Simulation summary

formula & system & functional & remark & defect-induced increase in the s-electron population of the atom's sphere \\
\hline
Ga₂O₃ (amorphous) & Ga atom (with a share of the trapped electrons; neighbours O at 1.91, 2.01, 2.01, 2.09 and 2.13 Å; nearest metal Ga at 2.73 Å; 1.72 Å from the defect) at an O vacancy (charge 0; the missing O was bonded to 4 Ga; nearest metals Ga at 1.2 Å, Ga at 1.7 Å, Ga at 2.2 Å, Ga at 2.5 Å and Ga at 3.5 Å) & r²SCAN & a learned potential made the glass & 0.05 \\
amorphous InGaZnO_x (In/Ga/Zn molar ratio 1/3/2) & Ga atom (with a share of the trapped electrons; neighbours O at 1.86, 1.87 and 1.89 Å; nearest metal In at 2.54 Å; 3.36 Å from the defect) at interstitial H (charge -1; as a hydroxyl; nearest metals Ga at 2.4 Å, Ga at 2.7 Å, Ga at 2.7 Å, In at 2.7 Å and In at 2.8 Å) & r²SCAN & a learned potential made the glass; metals trap two of the electrons, and in HSE06 such forms are almost never as stable as charge +1 & 0.06 \\
amorphous InGaZnO_x (In/Ga/Zn molar ratio 3/2/1) & In atom (with a share of the trapped electrons; neighbours O at 2.18, 2.19 and 2.36 Å; nearest metal Zn at 3.01 Å; 2.35 Å from the defect) at an O vacancy holding one H (charge -1; as H on metal; the missing O was bonded to 4 In; nearest metals In at 1.9 Å, In at 2.1 Å, In at 2.4 Å, In at 2.9 Å and Ga at 3.5 Å) & r²SCAN & a learned potential made the glass; it may ionize in a larger cell; metals trap two of the electrons, and in HSE06 such forms are almost never as stable as charge +1 & 0.34 \\
amorphous Ga-Zn oxide (Ga:Zn = 1:1) & Ga atom (with a share of the trapped electrons; neighbours O at 1.87, 1.88 and 2.10 Å; nearest metal Zn at 2.62 Å; 1.49 Å from the defect) at an O vacancy (charge 0; the missing O was bonded to 1 Ga and 2 Zn; nearest metals Ga at 1.5 Å, Zn at 1.6 Å, Zn at 1.8 Å, Zn at 2.9 Å and Zn at 3.8 Å) & r²SCAN & a learned potential made the glass & 0.10 \\
amorphous InGaZnO4 (cooled at 3 K/ps) & Zn atom (with a share of the trapped electrons; neighbours O at 2.00, 2.05 and 2.08 Å; nearest metal Ga at 2.42 Å; 2.46 Å from the defect) at interstitial H (charge -1; as a hydroxyl; nearest metals Zn at 2.5 Å, In at 2.6 Å, In at 2.7 Å, In at 2.7 Å and In at 2.7 Å) & r²SCAN & a learned potential made the glass; metals trap two of the electrons, and in HSE06 such forms are almost never as stable as charge +1; includes a lasting rearrangement of the glass & 0.09 \\
amorphous In-Ga-Zn oxide (In:Ga:Zn = 2:1:3) & Ga atom (with a share of the trapped electrons; neighbours O at 1.87, 1.90 and 1.93 Å; nearest metal Zn at 2.69 Å; 1.65 Å from the defect) at an O vacancy (charge 0; the missing O was bonded to 1 In, 1 Ga and 1 Zn; nearest metals Ga at 1.7 Å, Zn at 1.7 Å, In at 2.2 Å, In at 3.0 Å and Zn at 3.3 Å) & r²SCAN & a learned potential made the glass & 0.09 \\
a-Ga-Zn-O (cation ratio Ga:Zn = 2:1) & Ga atom (with a share of the trapped electrons; neighbours O at 1.85, 1.89 and 1.91 Å; nearest metal Ga at 2.44 Å; 1.5 Å from the defect) at an O vacancy (charge 0; the missing O was bonded to 2 Ga and 1 Zn; nearest metals Ga at 1.2 Å, Ga at 1.5 Å, Zn at 2.7 Å, Ga at 3.5 Å and Zn at 3.6 Å) & r²SCAN & a learned potential made the glass; includes a lasting rearrangement of the glass & 0.10 \\
amorphous In-Zn oxide (In:Zn = 1:2) & In atom (with a share of the trapped electrons; neighbours O at 2.16, 2.21, 2.24 and 2.25 Å; nearest metal Zn at 2.88 Å; 3.12 Å from the defect) at interstitial H (charge -1; as a hydroxyl; nearest metals Zn at 2.4 Å, Zn at 2.4 Å, In at 2.6 Å, In at 2.7 Å and Zn at 2.7 Å) & r²SCAN & a learned potential made the glass; it may ionize in a larger cell; metals trap two of the electrons, and in HSE06 such forms are almost never as stable as charge +1; includes a lasting rearrangement of the glass & 0.15 \\
a-In-Zn-O (cation ratio In:Zn = 1:3) & Zn atom (with a share of the trapped electrons; neighbours O at 1.97, 2.04 and 2.36 Å; nearest metal Zn at 2.51 Å; 1.59 Å from the defect) at an O vacancy with one H 2.2 Å away (charge -1; as H on metal; the missing O was bonded to 1 In and 3 Zn; the metals nearest to the vacant site are Zn at 1.6 Å, In at 1.9 Å, Zn at 2.1 Å, Zn at 2.2 Å and Zn at 3.2 Å) & r²SCAN & a learned potential made the glass; the structure isn't a minimum in HSE06; it may ionize in a larger cell; metals trap two of the electrons, and in HSE06 such forms are almost never as stable as charge +1 & 0.05 \\
amorphous In-Ga-Zn oxide (In:Ga:Zn = 1:2:1) & Ga atom (with a share of the trapped electrons; neighbours O at 1.94, 2.01 and 2.07 Å; nearest metal Zn at 2.46 Å; 1.85 Å from the defect) at an O vacancy holding one H (charge -1; as H on metal; the missing O was bonded to 1 In, 1 Ga and 1 Zn; nearest metals Zn at 1.7 Å, Ga at 1.9 Å, In at 2.6 Å, Ga at 3.0 Å and Ga at 3.4 Å) & r²SCAN & a learned potential made the glass; it may ionize in a larger cell; metals trap two of the electrons, and in HSE06 such forms are almost never as stable as charge +1 & 0.24 \\